First-principles data

Pt3Si/AlGaAs2 (001) metal-semiconductor junction by r2SCAN with HSE06 band edges (remark: this method failed its lab check) => n-SBH 0.81 eV, p-SBH 0.92 eV
Fd-3m Pd13Te3(100) on Fm-3m ScN(100) by r2SCAN+rVV10 with HSE06 band edges (remark: this method failed a lab check: a barrier's change between two metals on one substrate) => n-SBH 0.15 eV, p-SBH 0.77 eV
AuCu3/H-terminated diamond (110) metal-semiconductor junction by r2SCAN with HSE06 band edges (remark: this method failed its lab check) => n-SBH 4.89 eV, p-SBH 0.40 eV
hexagonal C (0001)/triclinic In4Sn3O12 (001) contact by r2SCAN+rVV10 with HSE06 band edges (remark: this method failed a lab check: a barrier's change between two metals on one substrate) => n-SBH -0.11 eV, p-SBH 2.89 eV
amorphous YO1.09N0.27/1L-WSe2 insulator-semiconductor interface by r2SCAN with hybrid band edges (remark: a learned potential made the glass; this method failed its lab check) => Ec(Y1O1.09N0.27) - Ec(WSe2) 2.386 eV, Ev(WSe2) - Ev(Y1O1.09N0.27) -0.349 eV
Ti3Cu4 on Ga2AsSb(001) by r2SCAN with HSE06 band edges (remark: this method failed its lab check) => n-SBH -0.02 eV, p-SBH 0.44 eV
bcc Mo (100)/SiO2 (001) [P41212] contact by r2SCAN+rVV10 with HSE06 band edges (remark: this method failed a lab check: a barrier's change between two metals on one substrate) => n-SBH 3.07 eV, p-SBH 4.48 eV [experiment: Mo on SiO2 (amorphous): Schottky barrier for electrons 3.4 eV (film, 300 K, photoelectric threshold, metal into oxide, internal photoemission)]
cubic RhSi (100)/cubic In2O3 (100) contact by r2SCAN+rVV10 with HSE06 band edges (remark: this method failed a lab check: a barrier's change between two metals on one substrate) => n-SBH -0.27 eV, p-SBH 2.87 eV
TiIr/AlGaN2 (10-10) metal-semiconductor junction by r2SCAN with HSE06 band edges (remark: this method failed its lab check) => n-SBH 1.16 eV, p-SBH 3.02 eV
TaRu/SiGe (110) metal-semiconductor junction by r2SCAN with HSE06 band edges (remark: this method failed its lab check) => n-SBH 0.74 eV, p-SBH 0.29 eV
film of Pd (001) on GeO2 (101) (rutile type) by r2SCAN+rVV10 with HSE06 band edges => n-SBH 1.05 eV
YIr on CdS(10-10) by r2SCAN with HSE06 band edges (remark: this method failed its lab check) => n-SBH 0.01 eV, p-SBH 2.15 eV
pyrite-type PdSb2 (110)/orthorhombic MgB7 (011) contact by r2SCAN+rVV10 with HSE06 band edges (remark: this method failed a lab check: a barrier's change between two metals on one substrate) => n-SBH 1.41 eV, p-SBH 0.75 eV
film of Os (0001) on β-NaFeO2-structured LiGaO2 (010) by r2SCAN+rVV10 with HSE06 band edges => n-SBH 1.90 eV
LaZn on 6H-SiC(000-1) by r2SCAN with HSE06 band edges (remark: this method failed its lab check) => n-SBH 1.87 eV, p-SBH 1.04 eV
R32 Ni3Se2(10-11) on F-43m LiZnP(110) by r2SCAN+rVV10 with HSE06 band edges (remark: this method failed a lab check: a barrier's change between two metals on one substrate) => n-SBH 0.90 eV, p-SBH 0.95 eV
CoSi2/Si (001) metal-semiconductor junction, with segregated Zn by r2SCAN with HSE06 band edges (remark: this method failed its lab check) => n-SBH 0.48 eV, p-SBH 0.64 eV
Pd(001) on C(001) (diamond structure) by r2SCAN+rVV10 with HSE06 band edges => n-SBH 4.21 eV
trigonal PtSe2 (0001)/cubic AlSb (110) contact by r2SCAN+rVV10 with HSE06 band edges (remark: this method failed a lab check: a barrier's change between two metals on one substrate) => n-SBH 1.05 eV, p-SBH 0.50 eV
hexagonal TaB2 (0001)/tetragonal AlGaAs2 (112) [zincblende (110)] contact by r2SCAN+rVV10 with HSE06 band edges (remark: this method failed a lab check: a barrier's change between two metals on one substrate) => n-SBH 0.47 eV, p-SBH 1.28 eV
Ni3B/AlP (001) metal-semiconductor junction by r2SCAN with HSE06 band edges (remark: this method failed its lab check) => n-SBH 0.78 eV, p-SBH 1.47 eV
VAu2/CdS (10-10) metal-semiconductor junction by r2SCAN with HSE06 band edges (remark: this method failed its lab check) => n-SBH 0.34 eV, p-SBH 1.83 eV
Ca5Si3/Si (111) metal-semiconductor junction, with segregated Te by r2SCAN with HSE06 band edges (remark: this method failed its lab check) => n-SBH 0.39 eV, p-SBH 0.73 eV
α-Al (100)/tetragonal InGaAs2 (112) [zincblende (110)] contact by r2SCAN+rVV10 with HSE06 band edges (remark: this method failed a lab check: a barrier's change between two metals on one substrate) => n-SBH -0.10 eV, p-SBH 0.66 eV
R-3m PtCoO2(0001) on P63/mmc CuAlO2(11-20) by r2SCAN+rVV10 with HSE06 band edges (remark: this method failed a lab check: a barrier's change between two metals on one substrate) => n-SBH 1.81 eV, p-SBH 1.69 eV
film of Ta (110) on fluorite-structured PbF2 (111) by r2SCAN+rVV10 with HSE06 band edges (remark: the interface didn't stay intact) => n-SBH 2.13 eV
monoclinic TaTe2 (20-1)/cubic BP (111)B contact by r2SCAN+rVV10 with HSE06 band edges (remark: this method failed a lab check: a barrier's change between two metals on one substrate) => n-SBH 1.39 eV, p-SBH 0.56 eV
Fm-3m Pt(100) on P4/nmm NdSF(001) by r2SCAN+rVV10 with HSE06 band edges (remark: this method failed a lab check: a barrier's change between two metals on one substrate; 4f levels left out) => n-SBH -0.03 eV, p-SBH 2.08 eV
PtSi/Si (111) metal-semiconductor junction, with segregated Te by r2SCAN with HSE06 band edges (remark: this method failed its lab check) => n-SBH 0.35 eV, p-SBH 0.77 eV
Mo(110) on HfO2(001) (tetragonal zirconia structure) by r2SCAN+rVV10 with HSE06 band edges => n-SBH 2.04 eV
film of Nb (110) on rock salt-structured NaF (001) by r2SCAN+rVV10 with HSE06 band edges => n-SBH 2.24 eV
Y3Si5/Ge (111) metal-semiconductor junction by r2SCAN with HSE06 band edges => n-SBH 0.11 eV, p-SBH 0.55 eV